Calculated properties

In/Pd(111) (single adatom, B step, triangular microfacet) was studied in transition-state theory on PBEsol (remark: the same calculation in r2SCAN+rVV10 missed its lab check on barriers; the program warned about an electronic state), where its single-path rate of terrace migration by hopping at 25 °C equals 3e+10 s⁻¹ and its single-path rate of terrace migration by hopping at 100 °C equals 6.4e+10 s⁻¹.

interstitial H near the interface of GeO2 on Ge(001) (0.3 Å into the amorphous GeO2 from interface 1, bonded to 1 O at charge +1, bonded to 1 Ge at charge -1) was studied in HISS (remark: one site in one model; includes a wider rearrangement of the stack; the H stays a proton, with its electrons on the stack's own atoms; not converged with the cell's size; the same calculation in HSE06 missed its lab check), where its effective correlation energy U_eff at charge state 0 equals -2.26 eV.

A C atom (bonded to 2 O and C, and to O of the surface) of intact adsorbed acetic acid on hydroxylated hexagonal La2O3(0001), with 10.0 OH per nm² (coverage 0.83 per nm²) was studied in r²SCAN ΔSCF on r²SCAN+rVV10 geometries (remark: not checked against measurements; one of several forms of this termination; the surface is metastable, as it has a lower form; at best metastable, as a reacted form is lower; a bond of the surface opens), where its initial-state C 1s CLS vs. C with 2 O and one C as nearest neighbors in AcOH vapor equals -0.74 eV.

O vacancy decorated with 2 H atoms near the (001) interface of monoclinic HfO2 on amorphous SiO2 (defect depth 5.9 Å from interface 1, host m-HfO2) was studied in HSE06 (remark: one site in one model; the passivant doesn't stay bonded at the defect), where its net spin moment, q = +3 equals 1 μB and its largest atomic Hirshfeld spin population, on Hf, charge state +3 equals 0.31 μB.

A defect pair of substitutional fluorine on the nitrogen site and substitutional zinc on the gallium site in GaN (Cs-symmetric defect, net charge +1) was studied in RPBE at r²SCAN's lattice, where its ⟨d(F–Ga)⟩ over 3 Ga neighbors of the defect F equals 2.146 Å.

The reaction O-As(NMe2)2* + H2O → O-As(NMe2)(OH)* + HNMe2 (co-reactant's ligand exchange; following O-H* + As(NMe2)3 → O-As(NMe2)2* + HNMe2; the grafted As is bonded to one O of the surface) on α-cristobalite SiO2(101) with a single-silanol density of 4.9 nm⁻² (calculated in a cell of 1.63 square nanometers) was studied in r²SCAN+rVV10, where its ΔZPE (adsorbed reactants → transition state) equals 0.01 eV, its zero-point energy correction to the transition-state energy relative to the separated reactants equals 0.11 eV, its ZPE correction to E_ads (before reaction) equals 0.10 eV and its reaction zero-point energy change ΔZPE (infinitely separated reactants to infinitely separated products) equals 0.07 eV.

Zr on Al's site in wurtzite AlN (P63mc) (charge -1, spin 1, about C3v symmetry, nucleus: N with 4 Al at 1.92 to 1.93 Å and 1 Zr at 2.66 Å, 2.66 Å from the atom with the most spin) was studied in r²SCAN on HSE06 geometries (remark: in a test radical the isotropic part was over 25% off the all-electron value), where its isotropic hyperfine parameter A_iso of ¹⁴N equals 0.57 MHz and its dipolar hyperfine coupling T of ¹⁴N (A∥ = A_iso + 2T) equals -0.74 MHz.

A substitutional tin atom in Re (P6_3/mmc, no. 194) was studied in PBEsol on r²SCAN geometries (remark: not checked against measurements), where its solution energy of Sn relative to bulk Sn equals 1.31 eV.

an O vacancy with 2 Al in place of 2 Hf beside it near the interface of amorphous HfO2 on amorphous In2O3 (2.0 Å into the amorphous HfO2 from interface 1) was studied in HSE06 (remark: one site in one model; a metastable level; a nearby site is lower; a lower state of another sort isn't counted; includes a wider rearrangement of the stack; this method missed its lab check), where its ε(+1/0) − E_VBM, a-In2O3 equals 1.43 eV.

Within HSE06, a defect pair of substitutional tantalum on the hafnium site and substitutional yttrium on the hafnium site in baddeleyite-type HfO2 (charge +1, spin 1/2, about C1 symmetry, nucleus: Ta with 7 O at 1.90 to 2.20 Å, part of the defect, 3.71 Å from the atom with the most spin) (remark: transition-metal guests' couplings missed their lab check; the isotropic part lacks core polarization; in a test radical the isotropic part was over 25% off the all-electron value) is found to have an axial component b of the ¹⁸¹Ta hyperfine tensor (A∥ = A_iso + 2b) of 0.18 MHz.

Within HSE06, a Ga vacancy near the interface of SiO2 on the polar faces of GaN (6.0 Å into the GaN from interface 1, the Ga face, (0001), of GaN against SiO2, at a site bonded to 4 N) (remark: one site in one model; a metastable level; the defect moves or rebonds away from this site; this method missed its lab check) is found to have a trap energy ET − Ev in GaN band-edge reference, vertical transition +2 → +1 of 2.00 eV, an E(q = +1, geometry of q = +2) − E(q = +1, relaxed geometry) of 0.94 eV, a trap energy ET − Ev in GaN band-edge reference, vertical transition +1 → +2 of 0.26 eV, an E(q = +2, geometry of q = +1) − E(q = +2, relaxed geometry) of 0.80 eV and a ΔQ = (Σ mi ΔR_i²)^½ between charge states +2 and +1 of 2.0 amu^½ Å.

Substitutional iridium on the molybdenum site in MoN (Pnma, no. 62) was studied in PBEsol on r²SCAN geometries (remark: not checked against measurements; the perfect host can distort, which makes this less sure), where its solution energy of Ir relative to bulk Ir and bulk Mo equals 3.30 eV.

the H interstitial at the (011) twin boundary of C54-type TiSi2 (areal solute density 1/1.13 nm⁻², indices referred to a cell with a < b < c) was studied in r2SCAN (remark: not checked against measurements; the fracture surfaces are metastable; may depend strongly on the coverage), where its change in ideal work of separation per segregant atom, Rice-Wang thermodynamic model, segregant remaining at its as-fractured site (negative if embrittling) equals -0.64 eV, its W_sep(segregated) − W_sep(clean), as-cleaved solute position equals -0.09 J/m2 and its free-surface segregation energy from an interstitial site in bulk TiSi2 (negative if bound), solute left where the cleavage finds it equals -1.09 eV.

Within r²SCAN+rVV10//rev-vdW-DF2, the splitting of adsorbed N(CH3)2 into adsorbed CH3NCH2 and one hydrogen adatom on Si-terminated NbSi2(10-12) with silicon predeposited at an areal density of 13.7 atoms/nm² (1.53 nm² of surface per periodic cell) (remark: the same calculation in rev-vdW-DF2 missed its lab check on clean surfaces' barriers; the layer has a lower arrangement that the search missed; the surface itself rearranges) is found to have a difference in gas-referenced transition-state energy between the covered and clean surfaces (covered − clean) of -0.01 eV.

An O atom (neighbours Zn at 2.04 Å (which has 4 O), In at 2.17 Å (5 O), In at 2.18 Å (5 O), In at 2.50 Å (5 O); 2.21 Å from the defect) at an O vacancy (charge +2; the missing O was bonded to 3 In and 1 Zn; nearest metals Zn at 2.1 Å, In at 2.4 Å, In at 2.5 Å, In at 3.0 Å and Zn at 3.7 Å) in a-In-Zn-O (cation ratio In:Zn = 2:1) (broadened by 1 eV, energy scale aligned to the experimental peak of ZnO) was studied in r²SCAN with a full core hole (remark: such values missed their lab check; a learned potential made the glass; includes a lasting rearrangement of the glass), where its oxygen K-edge photoabsorption onset (defined by σ reaching 0.25 Mb) equals 531.03 eV, its centroid energy of the O K-edge absorption spectrum between 528 and 548 eV equals 537.97 eV, its energy position of peak 1 of 3 in the O K-edge X-ray absorption near-edge structure equals 532.3 eV, its position of the 2nd of 3 oxygen K-edge absorption peaks equals 534.9 eV and its position of the 3rd of 3 oxygen K-edge X-ray absorption peaks equals 538.5 eV.

AlAs (F-43m) at 6.25% Te occupancy of the As site (1.4×10²¹ Te atoms per cm³) (periodic neutral impurities, r2SCAN lattice of the undoped host, spin-orbit coupling neglected) was studied in HSE06 on r²SCAN geometries (remark: not checked against measurements), where its Fermi energy measured from the bottom of the conduction band for rigid filling of the undoped host bands with as many electrons equals 0.499 eV and its g(EF) of the undoped host in the rigid-band model at equal electron concentration equals 5e+21 per eV per cm³.

An O atom (neighbours Ga at 1.76 Å (which has 4 O), Ga at 1.77 Å (4 O); 3.58 Å from the defect) at an O vacancy (charge +2; the missing O was bonded to 3 Ga and 1 Zn; nearest metals Ga at 2.4 Å, Ga at 2.4 Å, Ga at 2.5 Å, Zn at 2.7 Å and Zn at 3.0 Å) in a-Ga-Zn-O (cation ratio Ga:Zn = 2:1) was studied in r2SCAN (remark: not checked against measurements; a learned potential made the glass; includes a lasting rearrangement of the glass; without the cell's charged background, about 0.2 eV higher per unit of positive charge; with the core hole its sign may differ), where its initial-state O 1s core-level binding energy shift relative to the O average in the defect-free film equals -0.71 eV and its defect-induced initial-state shift in the O 1s binding energy of the same atom equals -0.92 eV.

Within PBEsol on HSE06 geometries, a defect pair of substitutional aluminum on the silicon site and substitutional scandium on the silicon site in 4H-SiC (4H polytype, charge -1, spin 1/2, on the hexagonal site of Si and the quasi-cubic site of Si, about Cs symmetry, nucleus: Si with 4 C at 1.87 to 1.89 Å, 4.5 Å from the atom with the most spin, mean of 2 alike) (remark: the isotropic part lacks core polarization) is found to have an isotropic part of the ²⁹Si hyperfine tensor of -5.46 MHz and an axial spin-dipolar term b of the ²⁹Si A-tensor (A∥ = a_iso + 2b) of -1.94 MHz.

ferroelectric orthorhombic (Pca2_1) ZrO2 with 1.56% uncompensated oxygen vacancies (per O site) (epitaxially constrained to the polar phase's 0% biaxially strained (111) plane, in its own most stable orientation, Zr32O63 cell) was studied in HSE06 on r²SCAN+rVV10 geometries (remark: not checked against measurements), where its calculated E_gap (counting any defect levels) equals 2.32 eV.

Within r2SCAN, near-interface V_N, Si3N4 on the polar faces of Al0.25Ga0.75N (5.9 Å into the Al0.25Ga0.75N from interface 2, the N face, (000-1), of Al0.25Ga0.75N against Si3N4, total charge +1, reaction: the N vacancy + H2 → 2 H on its cations) (remark: one path at one site in one model; the start is hardly a minimum; only H's modes are counted, with one too many at the saddle; not checked against measurements) is found to have a zero-point energy correction to the forward activation energy, with hydrogen of -0.015 eV, a zero-point energy of the transition state minus that of the reactant state, with deuterium of -0.011 eV, a ZPE correction to the reverse activation energy (H) of 0.035 eV, a ΔZPE of the reverse barrier with deuterium of 0.025 eV, a ZPE(final state) − ZPE(initial state), H isotope of -0.050 eV and a difference in zero-point energy between products and reactants, with deuterium of -0.036 eV.

Within CCSD(T)//ωB97X-D3(BJ), the gas-phase dissociation c-C4H3F5 → C4H2F5 (SMILES FC1[CH]C(F)(F)C1(F)F) + H (parent molecule: 1,1,2,2,3-pentafluorocyclobutane) (remark: not checked against measurements) is found to have an energy required to break the bond at T = 0 K of 4.42 eV.

Within DD-RSH-CAM, a gold interstitial in cubic BAs (remark: a lower state may be missing; this method missed its lab check) is found to have a max. stable charge state q of 1 e and a lower limit of the stable charge states of -1 e.

An O atom (bonded to 3 Ga; 2.98 Å from the defect) at an O vacancy (charge +2; the missing O was bonded to 3 Ga; nearest metals Ga at 1.6 Å, Ga at 2.1 Å, Ga at 2.2 Å, Ga at 3.1 Å and Ga at 3.3 Å) in non-crystalline Ga2O3 was studied in r2SCAN (remark: such values missed their lab check; a learned potential made the glass; includes a lasting rearrangement of the glass), where its NQCC C_Q for ¹⁷O equals 5.81 MHz and its quadrupolar asymmetry parameter ηQ equals 0.29.

the formation of ZrF3(OOH) and Si(OH)4 from H2O2 and ZrF3(OSi(OH)3) in an aqueous medium (1 M in pure H2O, no dissociation, no explicit solvent waters) was studied in LC-ωPBE-D3(BJ)/SMD//B3LYP-D4 (remark: checked against only a few measurements), where its ΔG at 25 °C equals 7.4 kJ mol⁻¹.

Within ωB97M-V/SMD//B3LYP-D4, the breaking of the silicon-silicon bond in SiH2(OH)-SiH3 (a molecular model of silicon) by the NH2O⁻ ion in water (plus 3 explicit H2O, etchant conc. 1 M, proceeding associatively) (remark: this method missed its lab check) is found to have a Gibbs free energy of the product complex relative to the separated reactants at 25 °C of -110.6 kJ mol⁻¹.

He bound to the Ni vacancy in Ni3Al (Pm-3m, no. 221) (He with 4 Al and 8 Ni neighbors, including vacancy formation, chemical potentials from gaseous He and pure Ni) was studied in RPBE on rescaled r²SCAN geometries (remark: not checked against measurements; run without spin, though r2SCAN would give the crystal moments), where its solution energy without ZPE correction equals 3.51 eV and its solution energy including r2SCAN zero-point energy equals 3.59 eV.

Within r²SCAN+rVV10 on r²SCAN geometries, a single Mo interstitial in densified amorphous SiO2 (q = +1 e, averaged over the simulation cells) (remark: not checked against measurements; the glass is a bond-switching model; an electronic state is unsure) is found to have a barrier for 10 Å migration out of its deepest site of 1.34 eV.

the gas-phase dissociation GeCl2(NHMe2) → GeCl(NHMe2) + Cl was studied in CCSD(T)//ωB97X-D3(BJ) (remark: not checked against measurements), where its energy required to break the bond at T = 0 K equals 4.16 eV.

an additional phosphorus atom in the amorphous TiSi matrix (inserted into the largest voids, then relaxed, average over sites) was studied in PBEsol on r²SCAN geometries (remark: not checked against measurements; a learned potential made the glass), where its solution energy relative to bulk P equals -0.54 eV.

An Al atom (bonded to 4 O at 1.73 to 1.83 Å; 2.4 Å from the defect's centre; 0.8 Å into the amorphous Al2O3 from the interface) at an O vacancy with added H (charge +3; 1.2 Å into the amorphous In3GaZn2O8 from the interface) in a stack of amorphous In3GaZn2O8 with an amorphous Al2O3 overlayer was studied in PBEsol ΔSCF on HSE06 geometries (remark: atoms' shifts narrowly missed their lab check; one small model of the interface; includes a wider rearrangement of the stack; atoms move off their sites; the passivant doesn't stay bonded at the defect; the frozen core made Al's shifts 12% off in test molecules), where its Al 2p core-level shift with respect to the mean binding energy in the interior of a-Al2O3 without the defect equals 1.56 eV, its Al 2p initial-state shift with respect to the average binding energy in the interior of the amorphous Al2O3 without the defect equals 1.53 eV and its final-state contribution to the Al 2p core-level shift relative to the mean line inside defect-free amorphous Al2O3 equals 0.03 eV.

Within HSE06 on r²SCAN geometries, an O atom (bonded to 2 In and 1 Zn; 3.08 Å from the defect) at an O vacancy (charge +2; the missing O was bonded to 1 In, 1 Ga and 1 Zn; nearest metals Ga at 2.2 Å, In at 2.5 Å, Zn at 2.6 Å, In at 3.1 Å and Ga at 3.5 Å) in amorphous In-Ga-Zn-O (In:Ga:Zn = 3:2:1) (remark: such values missed their lab check; a learned potential made the glass) is found to have a NQCC C_Q for ¹⁷O of 4.02 MHz.

the third transition state in the aqueous cleavage of the Si-N bond of Si(NHSiH3)2(NH2)-NHSiH3 (a cluster model of silicon nitride) by HF2⁻ with NH4⁺ (3 further explicit waters, etchant at 1 mol/L, its parts already together, associative path; at this point: H transfer) was studied in ωB97M-V/SMD//B3LYP-D4, where its Si(central)–N(leaving) Wiberg index equals 0.44, its IAO atomic charge at the Si centre equals 1.76 e and its q_IAO(leaving N) equals -0.95 e.